## elemental silicon (Si), (Se_Si + Zn_Si) complex, charge +1, spin 1/2, about Cs symmetry, nucleus: Se with 3 Si at 2.44 to 2.45 Å and 1 Zn at 2.62 Å, part of the defect, 3.99 Å from the atom with the most spin
HSE results
remark: probably depends on the cell's size; the isotropic part lacks core polarization; in a test radical the isotropic part was over 25% off the all-electron value
principal ⁷⁷Se hyperfine value (smallest in size): -9.00 MHz
principal ⁷⁷Se hyperfine value (middle in size): -17.0 MHz
principal ⁷⁷Se hyperfine value (largest in size): -18.4 MHz